DFT results

crystal, system, theory, remark, result
amorphous In-Zn oxide (In:Zn = 1:3), "O atom (bonded to 2 In and 2 Zn; 3.63 Å from the defect) at an O vacancy holding one H (charge +1; as H on metal; the missing O was bonded to 3 In and 1 Zn; nearest metals In at 2.0 Å, In at 2.3 Å, Zn at 2.6 Å, In at 2.7 Å and In at 3.6 Å)", HSE06 on r2SCAN geometries, "such values missed their lab check; a learned potential made the glass; the sign means little, as η is near 1", ¹⁷O quadrupolar coupling constant C_Q 2.68 MHz
amorphous In-Ga oxide (In:Ga = 2:1), "O atom (bonded to 2 In and 1 Ga; 3.58 Å from the defect) at an O vacancy (charge +2; the missing O was bonded to 3 In; nearest metals In at 2.3 Å, In at 2.6 Å, Ga at 2.9 Å, In at 3.3 Å and Ga at 3.4 Å)", LAK on r2SCAN geometries, such values missed their lab check; a learned potential made the glass, ¹⁷O quadrupolar coupling constant C_Q 4.66 MHz
amorphous indium zinc oxide with an atomic In:Zn ratio of 1:5, "O atom (bonded to 4 Zn; 3.80 Å from the defect) at interstitial H (charge +1; as a hydroxyl; nearest metals Zn at 2.4 Å, Zn at 2.4 Å, Zn at 2.5 Å, In at 2.7 Å and Zn at 2.7 Å)", HSE06 on r2SCAN geometries, "such values missed their lab check; a learned potential made the glass; the sign means little, as η is near 1", ¹⁷O quadrupolar coupling constant C_Q -1.25 MHz
amorphous indium zinc oxide with an atomic In:Zn ratio of 1:2, "O atom (bonded to 2 In and 2 Zn; 2.93 Å from the defect) at an O vacancy (charge +2; the missing O was bonded to 2 In and 2 Zn; nearest metals Zn at 2.2 Å, In at 2.5 Å, In at 2.6 Å, Zn at 2.7 Å and Zn at 3.1 Å)", LAK on r2SCAN geometries, such values missed their lab check; a learned potential made the glass, ¹⁷O quadrupolar coupling constant C_Q 1.75 MHz
amorphous In-Ga oxide (In:Ga = 1:2), "O atom (bonded to 2 In and 1 Ga; 2.83 Å from the defect) at interstitial H (charge -1; as H on metal; nearest metals Ga at 1.6 Å, Ga at 2.0 Å, Ga at 2.9 Å, Ga at 3.0 Å and In at 3.1 Å)", LAK on r2SCAN geometries, such values missed their lab check; a learned potential made the glass; usually not the lowest form at this charge, ¹⁷O quadrupolar coupling constant C_Q 4.89 MHz
amorphous In-Ga-Zn oxide (In:Ga:Zn = 1:4:1), "O atom (bonded to 1 In, 2 Ga and 1 Zn; 2.80 Å from the defect) at an O vacancy holding one H (charge -1; as H on metal; the missing O was bonded to 2 Ga and 1 Zn; nearest metals Ga at 1.3 Å, Ga at 1.7 Å, Zn at 2.1 Å, Ga at 3.0 Å and Ga at 3.5 Å)", HSE06 on r2SCAN geometries, "such values missed their lab check; a learned potential made the glass; metals trap two of the electrons, and in HSE06 such forms are almost never as stable as charge +1", ¹⁷O quadrupolar coupling constant C_Q -4.51 MHz
amorphous gallium zinc oxide with an atomic Ga:Zn ratio of 1:2, "O atom (bonded to 1 Ga and 2 Zn; 3.78 Å from the defect) at an O vacancy holding one H (charge +1; as H on metal; the missing O was bonded to 1 Ga and 3 Zn; nearest metals Ga at 1.8 Å, Zn at 2.0 Å, Zn at 2.3 Å, Zn at 3.1 Å and Ga at 3.4 Å)", r2SCAN, such values missed their lab check; a learned potential made the glass; includes a lasting rearrangement of the glass, ¹⁷O quadrupolar coupling constant C_Q 4.43 MHz; quadrupolar asymmetry 0.82
amorphous oxide with a metal composition of In:Ga:Zn = 1:1:4, "O atom (bonded to 1 Ga and 2 Zn; 3.72 Å from the defect) at interstitial H (charge -1; as a hydroxyl; nearest metals Ga at 2.5 Å, Zn at 2.6 Å, Zn at 2.6 Å, Zn at 2.9 Å and Ga at 2.9 Å)", r2SCAN, "such values missed their lab check; a learned potential made the glass; it may ionize in a larger cell; metals trap two of the electrons, and in HSE06 such forms are almost never as stable as charge +1", ¹⁷O quadrupolar coupling constant C_Q 4.24 MHz; quadrupolar asymmetry 0.44
amorphous In-Ga-Zn oxide (In:Ga:Zn = 10:1:1), "O atom (bonded to 3 In and 1 Ga; 3.99 Å from the defect) at an O vacancy with one H 3.3 Å away (charge -1; as H on metal; the missing O was bonded to 2 Ga and 1 Zn; the metals nearest to the vacant site are Ga at 1.6 Å, In at 2.0 Å, Ga at 2.2 Å, Zn at 3.3 Å and In at 3.7 Å)", r2SCAN, "such values missed their lab check; a learned potential made the glass; it may ionize in a larger cell; metals trap two of the electrons, and in HSE06 such forms are almost never as stable as charge +1; includes a lasting rearrangement of the glass; the sign means little, as η is near 1", ¹⁷O quadrupolar coupling constant C_Q -2.23 MHz; quadrupolar asymmetry 0.95
amorphous oxide with a metal composition of In:Ga:Zn = 3:1:1, "O atom (bonded to 2 In, 1 Ga and 1 Zn at 1.80 to 2.26 Å), no defects, quench #5", LAK on r2SCAN geometries, such values missed their lab check; a learned potential made the glass, ¹⁷O quadrupolar coupling constant C_Q -2.04 MHz
amorphous oxide with a metal composition of In:Ga:Zn = 4:2:3, "O atom (bonded to 3 In and 1 Zn; 2.51 Å from the defect) at an O vacancy holding one H (charge -1; as H on metal; the missing O was bonded to 1 In, 1 Ga and 2 Zn; nearest metals Zn at 1.6 Å, Ga at 1.7 Å, Zn at 2.0 Å, In at 2.6 Å and Zn at 3.2 Å)", HSE06 on r2SCAN geometries, "such values missed their lab check; a learned potential made the glass; it may ionize in a larger cell; metals trap two of the electrons, and in HSE06 such forms are almost never as stable as charge +1", ¹⁷O quadrupolar coupling constant C_Q 2.03 MHz
amorphous oxide with a metal composition of In:Ga:Zn = 3:2:1, "O atom (bonded to 1 In, 1 Ga and 1 Zn at 1.85 to 2.08 Å), no defects, quench #7", LAK on r2SCAN geometries, such values missed their lab check; a learned potential made the glass, ¹⁷O quadrupolar coupling constant C_Q 5.43 MHz
amorphous Ga-Zn oxide (Ga:Zn = 1:1), "O atom (bonded to 1 Ga and 2 Zn at 1.78 to 1.95 Å), defect-free, quenched sample 4", LAK on r2SCAN geometries, such values missed their lab check; a learned potential made the glass, ¹⁷O quadrupolar coupling constant C_Q 4.68 MHz
amorphous In-Ga-Zn oxide (In:Ga:Zn = 1:2:1), "O atom (bonded to 2 Ga and 1 Zn; 3.23 Å from the defect) at interstitial H (charge -1; as a hydroxyl; nearest metals Zn at 2.5 Å, Ga at 2.5 Å, Ga at 2.6 Å, Zn at 2.9 Å and Ga at 3.1 Å)", r2SCAN, "such values missed their lab check; a learned potential made the glass; it may ionize in a larger cell; metals trap two of the electrons, and in HSE06 such forms are almost never as stable as charge +1; includes a lasting rearrangement of the glass", ¹⁷O quadrupolar coupling constant C_Q 5.02 MHz; quadrupolar asymmetry 0.22
InGaZnO4 in the amorphous state, "O atom (bonded to 1 In, 2 Ga and 1 Zn; to 1 In, 2 Ga and 2 Zn without the defect; 3.96 Å from the defect) at an O vacancy with one H 2.3 Å away (charge -1; as H on metal; the missing O was bonded to 3 In and 1 Ga; the metals nearest to the vacant site are In at 1.9 Å, In at 1.9 Å, Ga at 2.1 Å, In at 2.6 Å and Ga at 3.6 Å)", HSE06 on r2SCAN geometries, "such values missed their lab check; a learned potential made the glass; it may ionize in a larger cell; metals trap two of the electrons, and in HSE06 such forms are almost never as stable as charge +1", ¹⁷O quadrupolar coupling constant C_Q 2.59 MHz
amorphous oxide with a metal composition of In:Ga:Zn = 2:3:1, "O atom (bonded to 1 In and 2 Ga; 2.56 Å from the defect) at interstitial H (charge -1; as H on metal; nearest metals Ga at 1.9 Å, In at 1.9 Å, Ga at 3.0 Å, Ga at 3.2 Å and Ga at 3.3 Å)", r2SCAN, such values missed their lab check; a learned potential made the glass; usually not the lowest form at this charge, ¹⁷O quadrupolar coupling constant C_Q 4.97 MHz; quadrupolar asymmetry 0.07
amorphous In-Ga oxide (In:Ga = 1:1), "O atom (bonded to 1 In and 2 Ga; 2.98 Å from the defect) at an O vacancy (charge 0; the missing O was bonded to 2 In and 1 Ga; nearest metals Ga at 1.6 Å, In at 2.0 Å, In at 2.3 Å, In at 3.6 Å and In at 3.7 Å)", HSE06 on r2SCAN geometries, such values missed their lab check; a learned potential made the glass, ¹⁷O quadrupolar coupling constant C_Q 6.40 MHz
amorphous gallium zinc oxide with an atomic Ga:Zn ratio of 5:1, "O atom (bonded to 3 Ga; 3.50 Å from the defect) at interstitial H (charge +1; as a hydroxyl; nearest metals Ga at 2.5 Å, Ga at 2.6 Å, Ga at 3.1 Å, Ga at 3.4 Å and Ga at 3.5 Å)", HSE06 on r2SCAN geometries, such values missed their lab check; a learned potential made the glass, ¹⁷O quadrupolar coupling constant C_Q 5.13 MHz
amorphous indium zinc oxide with an atomic In:Zn ratio of 2:1, "O atom (bonded to 3 In; 2.77 Å from the defect) at an O vacancy with one H 2.7 Å away (charge -1; as H on metal; the missing O was bonded to 3 In and 1 Zn; the metals nearest to the vacant site are In at 1.5 Å, In at 2.1 Å, Zn at 2.2 Å, In at 2.4 Å and In at 3.7 Å)", LAK on r2SCAN geometries, "such values missed their lab check; a learned potential made the glass; it may ionize in a larger cell; metals trap two of the electrons, and in HSE06 such forms are almost never as stable as charge +1", ¹⁷O quadrupolar coupling constant C_Q 3.82 MHz
amorphous gallium zinc oxide with an atomic Ga:Zn ratio of 1:5, "O atom (bonded to 1 Ga and 2 Zn; to 1 Ga and 3 Zn without the defect; 3.01 Å from the defect) at an O vacancy (charge +2; the missing O was bonded to 2 Ga and 1 Zn; nearest metals Zn at 2.3 Å, Ga at 2.9 Å, Ga at 2.9 Å, Zn at 3.0 Å and Zn at 3.2 Å)", r2SCAN, such values missed their lab check; a learned potential made the glass; includes a lasting rearrangement of the glass, ¹⁷O quadrupolar coupling constant C_Q 4.19 MHz; quadrupolar asymmetry 0.66
amorphous In-Ga-Zn oxide (In:Ga:Zn = 1:1:2), "O atom (bonded to 2 Ga and 1 Zn; 3.04 Å from the defect) at an O vacancy holding one H (charge -1; as H on metal; the missing O was bonded to 1 In, 1 Ga and 2 Zn; nearest metals In at 1.6 Å, Ga at 1.6 Å, Zn at 2.5 Å, Ga at 2.9 Å and Zn at 2.9 Å)", HSE06 on r2SCAN geometries, "such values missed their lab check; a learned potential made the glass; metals trap two of the electrons, and in HSE06 such forms are almost never as stable as charge +1", ¹⁷O quadrupolar coupling constant C_Q 5.26 MHz
amorphous indium gallium oxide with an atomic In:Ga ratio of 1:5, "O atom (bonded to 3 Ga; 2.73 Å from the defect) at an O vacancy holding one H (charge -1; as H on metal; the missing O was bonded to 3 Ga; nearest metals Ga at 1.4 Å, Ga at 1.9 Å, Ga at 2.0 Å, Ga at 3.2 Å and Ga at 3.5 Å)", LAK on r2SCAN geometries, "such values missed their lab check; a learned potential made the glass; metals trap two of the electrons, and in HSE06 such forms are almost never as stable as charge +1", ¹⁷O quadrupolar coupling constant C_Q 4.90 MHz
amorphous Ga-Zn oxide (Ga:Zn = 2:1), "O atom (bonded to 1 Ga and 2 Zn; 3.36 Å from the defect) at interstitial H (charge -1; as H on metal; nearest metals Ga at 1.6 Å, Ga at 2.7 Å, Zn at 2.8 Å, Zn at 3.0 Å and Ga at 3.0 Å)", LAK on r2SCAN geometries, such values missed their lab check; a learned potential made the glass; usually not the lowest form at this charge; includes a lasting rearrangement of the glass, ¹⁷O quadrupolar coupling constant C_Q 4.91 MHz
amorphous In-Ga-Zn oxide (In:Ga:Zn = 1:3:2), "O atom (bonded to 2 Ga and 1 Zn; 3.55 Å from the defect) at interstitial H (charge +1; as a hydroxyl; nearest metals Ga at 2.3 Å, Zn at 2.4 Å, Zn at 2.5 Å, Zn at 2.7 Å and Ga at 2.9 Å)", r2SCAN, such values missed their lab check; a learned potential made the glass; includes a lasting rearrangement of the glass, ¹⁷O quadrupolar coupling constant C_Q 5.74 MHz; quadrupolar asymmetry 0.35